{"formula": "wet chemical oxidation of the Si-Si bond of Si(OH)3-SiH3 (Si cluster model) with aqueous H2O2", "case": "stepwise oxidation mechanism, 2 additional explicit waters, etchant concentration 1 mol/L", "xc": "LC-ωPBE-D3(BJ)/SMD//B3LYP-D4", "remark": "this method missed its lab check; in ωB97M-V/SMD it lies below a neighboring minimum, so is no barrier from that side", "relative Gibbs free energy of TS1 (Si-O bond forming and 2 H transfers, 25 °C, separated reactants set to zero) [kJ mol⁻¹]": 79.9, "Gibbs free energy of the second transition state (H transfer) relative to the separated reactants at 25 °C [kJ mol⁻¹]": 80.0}
{"formula": "the aqueous cleavage of the Ge-Si bond of GeF3-SiH3 (a cluster model of SiGe) by OH⁻", "case": "3 further explicit waters, etchant at 1 mol/L, associative path", "xc": "ωB97M-V/C-PCM//B3LYP-D4", "remark": "this method missed its lab check; no saddle was found, so a constrained structure stands in for it; in ωB97M-V/SMD it lies below a neighboring minimum, so is no barrier from that side", "activation free energy ΔG‡ from the isolated reactants to TS1 at 25 °C (H transfer with formation of the Ge-O bond) [kJ mol⁻¹]": 32.4}
{"formula": "breaking of the silicon-silicon bond in Si(SiH3)2F-SiH3 (a molecular model of silicon) by the HF2⁻ ion in water", "case": "with 3 extra explicit water molecules and 1 M etchant, via an associative route", "xc": "ωB97M-V/C-PCM//B3LYP-D4", "remark": "this method missed its lab check; no saddle was found, so a constrained structure stands in for it", "G(TS1) − G(separated reactants) for Si–F formation at 25 °C [kJ mol⁻¹]": 48.0}
{"formula": "aqueous cleavage of the Si-O bond of Si(CH3)2(OSi(CH3)3)-OSi(CH3)3 by OH⁻", "case": "with 3 extra explicit water molecules and 1 M etchant, via an associative route", "xc": "ωB97M-V/C-PCM//B3LYP-D4", "remark": "this method missed its lab check; in ωB97M-V/SMD it lies below a neighboring minimum, so is no barrier from that side", "G(TS1) − G(separated reactants) for Si–O formation at 25 °C [kJ mol⁻¹]": 82.7}
{"formula": "aqueous oxidation of the Ge-Si bond of GeH-Si at a corner of a ten-atom cage cut from silicon and capped with H, as on a (111) face, with Si elsewhere (a cluster model of SiGe) by H2O2", "case": "stepwise oxidation mechanism, 3 additional explicit waters, etchant concentration 1 mol/L", "xc": "r2SCAN-D4/SMD//B3LYP-D4", "remark": "this method missed its lab check; in ωB97M-V/SMD it lies below a neighboring minimum, so is no barrier from that side", "relative Gibbs free energy of TS1 (Si-O bond forming and 2 H transfers, 25 °C, separated reactants set to zero) [kJ mol⁻¹]": 74.5}
{"formula": "aqueous cleavage of the Hf-O bond of Hf(OH)3-OTi(OH)3 (a cluster model of doped or mixed HfO2) by HF2⁻", "case": "3 additional explicit water molecules, 1 M etchant, pathway in which the metal first binds the incoming group", "xc": "PBE0-D3(BJ)/SMD//B3LYP-D4", "remark": "this method missed its lab check; the vibrations don't confirm a saddle; includes the metal's uptake of water; the metal may hold too few waters; forms with a further bridge, which can be much lower, were left out", "G(TS1) − G(separated reactants) for Hf–F formation at 25 °C [kJ mol⁻¹]": -6.3}
{"formula": "hydrolysis of the Si–C bond in Si(OH)3-CH(SiH3)2 (a cluster model of SiC or SiCO) by water in aqueous solution", "case": "pure water, 3 explicit water molecules added, via the associative pathway", "xc": "ωB97M-V/SMD//B3LYP-D4", "remark": "this method missed its lab check; in ωB97M-V/SMD it lies below a neighboring minimum, so is no barrier from that side", "relative Gibbs free energy of TS1 (Si-O bond forming and 2 H transfers, 25 °C, separated reactants set to zero) [kJ mol⁻¹]": 99.0}
{"formula": "breaking of the Si-N bond of the SiN_x model cluster Si(OH)3-NHSi(OH)3 by the HF/H3O⁺ pair in water", "case": "microsolvated by 3 additional H2O, c(preassociated etchant) = 1 mol/L, associative path", "xc": "ωB97M-V/SMD//B3LYP-D4", "remark": "this method missed its lab check; in ωB97M-V/SMD it lies below a neighboring minimum, so is no barrier from that side", "relative Gibbs free energy of TS1 (Si-F bond forming and 2 H transfers, 25 °C, separated reactants set to zero) [kJ mol⁻¹]": 15.9}
{"formula": "aqueous reaction of H2SO4 with Si(OH)3–NH2 (a molecular model of silicon nitride) to cleave the Si–N linkage", "case": "microsolvated by 3 additional H2O, c(preassociated etchant) = 1 mol/L, associative path", "xc": "ωB97M-V/SMD//B3LYP-D4", "remark": "this method missed its lab check; in ωB97M-V/SMD it lies below a neighboring minimum, so is no barrier from that side", "activation free energy ΔG‡ from the isolated reactants to TS1 at 25 °C (H transfer with formation of the Si-O bond) [kJ mol⁻¹]": -21.0}
{"formula": "Si-Ge oxidation reaction of SiH2(OH)-Ge(SiH3)3 (a molecular model of SiGe) with aqueous peroxyacetic acid", "case": "stepwise oxidation mechanism, 3 additional explicit waters, etchant concentration 1 mol/L", "xc": "LC-ωPBE-D3(BJ)/SMD//B3LYP-D4", "remark": "this method missed its lab check; in ωB97M-V/SMD it lies below a neighboring minimum, so is no barrier from that side", "activation free energy ΔG‡ from the isolated reactants to TS1 at 25 °C (H transfer with formation of the Si-O bond) [kJ mol⁻¹]": 62.4}
{"formula": "Si-N bond breaking by H2O in the water-solvated Si(OH)3-NHBH2 cluster model of SiBN", "case": "pure water, 3 explicit water molecules added, via the associative pathway", "xc": "LC-ωPBE-D3(BJ)/SMD//B3LYP-D4", "remark": "this method missed its lab check; in ωB97M-V/SMD it lies below a neighboring minimum, so is no barrier from that side", "relative Gibbs free energy of TS1 (Si-O bond forming and 2 H transfers, 25 °C, separated reactants set to zero) [kJ mol⁻¹]": 92.8}
{"formula": "aqueous cleavage of the Si-Br bond of Si(SiH3)3-Br (a cluster model of silicon after a halogen's etch) by HO2⁻ (keeping its O-O bond)", "case": "with 3 extra explicit water molecules and 1 M etchant, via an associative route", "xc": "ωB97M-V/C-PCM//B3LYP-D4", "remark": "this method missed its lab check; no saddle was found, so a constrained structure stands in for it; in ωB97M-V/SMD it lies below a neighboring minimum, so is no barrier from that side", "G(TS1) − G(separated reactants) for Si–O formation at 25 °C [kJ mol⁻¹]": 26.1}